First-principles data

Task: estimate the HSE06 result for a (101)-oriented surface of CuRhSiS4 (space group Imma, #74) (outermost layer Si, subsurface Cu, from the bulk band edges).
Answer: electron affinity 3.8 eV